1. Al3 Ga3 In1 P4 Sb3 in Cm, No. 8: r²SCAN average volume per atom 24.5 A^3/atom
2. Ba1 Fe2 Sb2 in I4/mmm, No. 139: r²SCAN (remark: not the ground state; doubtful: it relaxed to a cell whose proportions differ from the given one's by over 8%) average volume per atom 25.1 A^3/atom